DFT results

Calculations on wolframite-type TaGaO4 in P2/c with DD-r²SCANH with spin-orbit coupling yield an offset of the lowest direct gap above the band gap computed with DD-r²SCANH of 0.21 eV.
Calculations on PbBe2GeP4 in I-4 with r2SCAN yield a net magnetization of 0.00 μB/atom.
Calculations on Gd7ScV8F48 in Fm-3m with r²SCAN+U (remark: the magnetic order is undecided) yield a maximum atomic magnetic moment μ_max of 6.85 Bohr magnetons, a μ0M of 0.34 T and an energy gain of the FM state over the most stable alternative spin configuration of -1 meV per magnetic atom.
With the study of doping limits (r²SCAN+rVV10, against HSE06's band edges), we obtain for Mg3SeS2 in Cc a depth of the n-type pinning level below the bottom of the conduction band of -0.60 eV and an E_pin(p-type) − E_VBM of 0.51 eV.
With r2SCAN, we obtain for TaCuGa2 in P4/mmm a bulk modulus of 160 GPa.
With PBEsol, we obtain for Sc2N in R-3m a density of 3.70 g/cm³ and a DOS(EF) of 0.69 per eV per atom.
Calculations on the (010) surface of CaGa2O4 in Pna21 with r2SCAN yield an E_surf of 1.10 J m-2.
With r2SCAN, we obtain for a hydrogen interstitial in CoSi4 in I4/mmm an interstitial hydrogen binding energy of -0.60 eV, a ΔV_rel(H_i) of 4.9 Å³ and a net cell magnetic moment change ΔM for one added H atom of 0.00 Bohr magnetons.
Calculations on SnFe5 in P-3m1 with r2SCAN yield a maximum atomic magnetic moment μ_max of 2.87 Bohr magnetons, a μ0M of 1.93 T, a magnitude of the spin polarization at the Fermi level of 36 % and an energy gain of the FM state over the most stable alternative spin configuration of 70 meV per magnetic atom.
With r2SCAN, we obtain for MoV15C8 in Cm a net magnetization of 0.00 μB/atom.
Calculations on Au7Ag6 in R-3m with r²SCAN+rVV10 yield a density of 14.19 g/cm³, an energy relative to the most stable decomposition products of 103 meV atom⁻¹, a cohesive energy of the solid of 3.49 eV atom⁻¹ and a DOS(EF) of 0.25 per eV per atom.
Calculations on SnZrSe4 in Imm2 with r²SCAN+rVV10 yield a bulk modulus of 29 GPa.
With r2SCAN, we obtain for ZnCdMg2S4 in I-42m a hydrogenic donor ionization energy ED of 65.3 meV, a donor Bohr radius of 14.8 Å and a static dielectric constant for point-charge screening of 7.4.
With r2SCAN, we obtain for Bi2Eu4O in I4/mmm a calculated bandgap energy of 0.00 eV.
Calculations on Li2SnTeO6 in Pnn2 with r2SCAN yield a bulk modulus of 111 GPa.
With HSE06, we obtain for CuY5Te4 in I4/m a calculated bandgap energy of 0.00 eV.
With HSE06, we obtain for Y2O2Se in P-3m1 a calculated bandgap energy of 3.21 eV.
With r2SCAN, we obtain for Ga2RuNi in P4/mmm a ΔHf of -0.39 eV atom⁻¹.
Calculations on the (110) face of AgPdSc2 in Fm-3m with r2SCAN yield an E_vac − EF of 3.60 eV.
Calculations on Ta2CoAl3 in R-3m with r2SCAN yield a maximum atomic magnetic moment μ_max of 1.16 Bohr magnetons, a μ0M of 0.00 T, a magnitude of the spin polarization at the Fermi level of 0.00 % and an energy gain of the FM state over the most stable alternative spin configuration of -48 meV per magnetic atom.
With r2SCAN, we obtain for Cd3SiO5 in P4/nmm a high-frequency relative permittivity of 4.03, a lowest zone-centre optical mode frequency of 44 1/cm and a frequency of the highest optical mode at the Γ point (LO–TO splitting included) of 1012 1/cm.
Calculations on a neutral missing oxygen atom in CaGeB2O6 in R-3 with r2SCAN yield a change in total supercell magnetisation on introducing a vacancy of 0.00 Bohr magnetons.
With r²SCAN+rVV10, we obtain for K2SeO4 in Pnma a modulus of rigidity of 12 GPa and a Young's modulus E of 31 GPa.
With r2SCAN, we obtain for the (111) face of stannite-type FeCu2GeSe4 (remark: may be polar) an E_surf of 0.48 J m-2.